First-principles data

| Crystal | System | Method | Remark | Result |
|---|---|---|---|---|
| reaction cyclo[CH(SiI)CHCHCHCH]* → cyclo[CH(Si)CHCHCHCH]* + I* on Si-terminated hexagonal MoSi2(10-11) | - | harmonic transition-state theory on r2SCAN+rVV10//rev-vdW-DF2 | the same calculation in rev-vdW-DF2 missed its lab check on barriers; the surface itself rearranges | log10(k_rev/s⁻¹) at 300 °C, per site at unit coverages 1.6 |
| AlH3I* + ScI2* → AlH2I* + ScHI2* on Al3Sc(111) (Al/Sc termination) | - | harmonic transition-state theory on RPBE//rev-vdW-DF2 | the barrier may be too low, as DFT didn't follow the whole path | log10(k_rev/s⁻¹) at 300 °C, per site at unit coverages 9.1 |
| the reaction Ti(CH3)2(Cp)* → Ti(CH3)2* + (Cp)* on Si-terminated C54-TiSi2(111) | - | harmonic transition-state theory on RPBE//rev-vdW-DF2 | the surface itself rearranges; the path may rise further; only an estimate, as no saddle converged | log10(k_rev/s⁻¹) at 300 °C, per site at unit coverages 3.7 |
| CH3O(a) → CH3(a) + O(a) on Ti5Si3(0001)-Si/Ti | - | harmonic transition-state theory on RPBE//rev-vdW-DF2 | its magnetic state may differ from rev-vdW-DF2's; the program warned about an electronic state; an adsorbed atom has sunk below the surface | log10(k_rev/s⁻¹) at 300 °C, per site at unit coverages -13.7 |
| decomposition of surface-bound COOH to surface-bound CO2 and H on Mo(110) with 10.7 coadsorbed O atoms per nm² | A = 1.12 nm² | harmonic transition-state theory on RPBE//rev-vdW-DF2 | the layer rearranges into a lower form than its reference; the layer has a lower arrangement that the search missed; the barrier may be far too high, as the path may not begin at the reactant's lowest pose; the layer rearranges into a higher form than its reference, and a lower one may exist | log10(k_rev/s⁻¹) at 300 °C, per site at unit coverages 0.0 |
| decomposition of adsorbed SiH3OC(CH3)(CHC(CH3)(O)) to adsorbed acetylacetonate and adsorbed SiH3 on the silicon-terminated (111) surface of NiSi2 | acac: acetylacetonate | harmonic transition-state theory on rev-vdW-DF2 | this method missed its lab check on barriers | log10(k_rev/s⁻¹) at 300 °C, per site at unit coverages 3.7; log10 of the probability of reaction per surface impingement from the gas at 300 °C 0.0 |
| the reaction WBr4* → WBr3* + Br* on Si-terminated tetragonal WSi2(112) | - | harmonic transition-state theory on optB88-vdW//rev-vdW-DF2 | the same calculation in rev-vdW-DF2 missed its lab check on barriers; the saddle has no imaginary mode on a rigid slab; the saddle is mainly another motion than the bond's breaking; further bonds break past the saddle | log10(k_rev/s⁻¹) at 300 °C, per site at unit coverages -5.1 |
| reaction AlH2(acac)* → AlH(acac)* + H* on Al/Co-terminated CoAl(110) | acac: acetylacetonate | harmonic transition-state theory on r2SCAN+rVV10//rev-vdW-DF2 | the same calculation in rev-vdW-DF2 missed its lab check on barriers; the slab's lower magnetic state isn't used | log10(k_rev/s⁻¹) at 300 °C, per site at unit coverages 12.2; log10 of the probability of reaction per surface impingement from the gas at 300 °C 0.0 |
| the reaction Mo(HCl)(NH)Cl3* → Mo(NH)Cl3* + HCl* on Mo/N-terminated β-Mo2N(001) | - | harmonic transition-state theory on RPBE//rev-vdW-DF2 | the program warned about an electronic state; only an estimate, as no saddle converged | log10(k_rev/s⁻¹) at 300 °C, per site at unit coverages 11.2 |
| reaction RhCp(CO)2* → Rh(cyclo[CCHCHCHCH])(CO)2* + H* on Rh(111) | - | harmonic transition-state theory on rev-vdW-DF2 | this method missed its lab check on barriers; a ligand is bound by another atom than usual; it probably has a faster way to split | log10(k_rev/s⁻¹) at 300 °C, per site at unit coverages 1.6 |
| the reaction AlH(CH3)2F* → Al(CH3)2F* + H* on Al-terminated RuAl(100) precovered with 13.0 F per nm² | 1.07 nm² cell | harmonic transition-state theory on optB88-vdW//rev-vdW-DF2 | the same calculation in rev-vdW-DF2 missed its lab check on clean surfaces' barriers; the layer rearranges into a higher form than its reference, and a lower one may exist; an adsorbed state may be short-lived; the surface itself rearranges; no saddle, and the path may rise further | log10(k_rev/s⁻¹) at 300 °C, per site at unit coverages 13.1 |
| reaction AlH3Cl* + Cu* → AlH2Cl* + CuH* on Al-terminated θ-CuAl2(001) | - | harmonic transition-state theory on RPBE//rev-vdW-DF2 | the saddle has no imaginary mode on a rigid slab | log10(k_rev/s⁻¹) at 300 °C, per site at unit coverages 9.7 |